First-principles data

HSE12s gives ordered YGa1.5Al1.5 (space group Pmmm) a volume of 19.2 Å³ per atom.

DFT (PBEsol) gives RbBeBr2Cl (space group Cmc21) a volume of 30.3 Å³ per atom.

PET-OMAD-S (machine-learned potential) predicts that Sc2HfN3 (space group Immm) has a volume of 11.2 Å³ per atom.

hybrid DFT (HSE06) gives Al2Sc2Zr (space group I4/mmm) a volume of 20.7 Å³ per atom.

DFT (r2SCAN) predicts that SrMgAgSn2 (space group I-4m2) (+1.5% uniaxial strain along [001]) has a volume of 26.7 Å³ per atom.

PET-OMat-S (machine-learned potential) predicts that NbTa4Mo (space group P3m1) has a volume of 17.8 Å³ per atom.

HSEsol gives LaY3Ni4 (space group Cm) a volume of 19.9 Å³ per atom.

HSE03 gives Pd4S (space group P-421c) a volume of 14.8 Å³ per atom.

SCAN+rVV10 predicts that In2Ga3As4P (space group I-4m2) has a volume of 24.2 Å³ per atom.

r2SCAN+rVV10 gives SiSeH2 (space group Cm) a volume of 20.2 Å³ per atom.

PET-MAD-S 1.6 (machine-learned potential) gives Ga4BAs5 (space group I-4) a volume of 20.6 Å³ per atom.

PET-MAD-S 1.6 (machine-learned potential) predicts that Ga4PAsSb2 (space group I-4) has a volume of 24.9 Å³ per atom.